Q: What does PBEsol give for a (100)-oriented slab of Zr2Ge (about 10 Å thick, with titanium in place of the outermost zirconium)?
A: The vacuum work function is 3.65 eV.

Task: estimate the r²SCAN result for Cd2HgTe3 [Cmc2_1, no. 36].
Answer: incompressibility 40 GPa